beta-copper(I) thiocyanate (P6₃mc) by DFT-r2SCAN -> field gradient Vzz (Cu) -2.88 ×10²¹ V/m², field gradient's asymmetry (Cu) 0.00, quadrupole coupling size (Cu) 15.3 MHz, highest NQR line (Cu) 7.65 MHz, field gradient Vzz (C) -2.53 ×10²¹ V/m², field gradient's asymmetry (C) 0.00
HgMnS₂ (R3̄m) by DFT-r2SCAN -> sizes of spin moments (with spin-orbit coupling, Mn) 3.10 μB
VNi₂Zn (Fm3̄m) by DFT-r2SCAN -> log moment slope with log volume 2.40, hydrostatic bulk modulus 192 GPa
C₁₈H₁₃NO₂ (P1̄) by r2SCAN with spin–orbit coupling -> r2SCAN gap with the coupling 1.58 eV
TlAuH2F8 (P-1) by r2SCAN+rVV10 shifted to the HSE06 gap -> refractive index at long wavelengths 1.72, electronic permittivity 2.95, refractive index at 589 nm 1.76, birefringence at long wavelengths 0.246, birefringence at 589 nm 0.275, onset of direct absorption at 1 per μm 3.18 eV
SrZn₂Sn₂ (P4/nmm) by DFT-r2SCAN -> reflectance (450 nm) 58 %, reflectance (550 nm) 57 %, reflectance (633 nm) 52 %, reflectance (650 nm) 51 %
LiFe₂Br₆ (C2/c) by DFT-HSE06 -> sizes of the largest moments within atomic spheres (Fe) 3.77 μB, sizes of the largest moments within atomic spheres (Br) 0.16 μB
tunisite (NaCa₂Al₄(CO₃)₄(OH)₈Cl) by r2SCAN+rVV10 -> mean Bader basin volume (Cl) 32.8 Å³
Gd2HfO5 (Cmcm) by DFT-r2SCAN -> distance to the next valence band of its spin 0.21 eV
La₄AgSe₂S (P2/m) by r2SCAN+rVV10 -> permittivity at 633 nm (ε1) -3.3, permittivity at 633 nm (ε2) 4.1
Y2Co2Al (C2/c) by DFT-r2SCAN -> elastic constant (C11) 137 GPa, elastic constant (C12) 62.2 GPa, elastic constant (C13) 62.7 GPa, elastic constant (C22) 107 GPa, elastic constant (C23) 62.9 GPa, elastic constant (C33) 136 GPa
Mg₆Sn₂Ge (Immm), 119Sn Mössbauer parameters by DFT-r2SCAN -> isomer shift against CaSnO3 or SnO2 (Sn) 1.71 mm/s, quadrupole splitting (Sn) 0.14 mm/s, field gradient Vzz (Sn) -1.69 ×10²¹ V/m², field gradient's asymmetry (Sn) 0.16
K2Ag2TeSe4 (C2/m) by r2SCAN+rVV10 -> field gradient Vzz (K) -0.76 ×10²¹ V/m², field gradient's asymmetry (K) 0.49, quadrupole coupling size (K) 1.11 MHz, highest NQR line (K) 0.580 MHz, field gradient Vzz (Ag) -1.67 ×10²¹ V/m², field gradient's asymmetry (Ag) 0.24
ZrNiH3 (Cmcm) by DFT-r2SCAN -> colour CIELAB (L*) 71, colour CIELAB (a*) 1, colour CIELAB (b*) 2, colour CIELAB (C*) 2
LiAg₃Br₄ (I4̄2m) by r2SCAN+rVV10 shifted to the HSE06 gap -> onset of direct absorption at 1 per μm 3.09 eV, computed onset above band gap 0.02 eV, onset of direct absorption at 10 per μm 4.78 eV, direct absorption at 589 nm 0.00 per μm, efficiency of an ideal solar cell 0.5 μm thick by direct absorption 3.5 %
Hg₃PaS₂Cl₆ (C2/m) by r2SCAN+rVV10 -> resistivity times mean free path along worst axis 405 ×10⁻¹⁶ Ω m², spin polarisation of current -11 %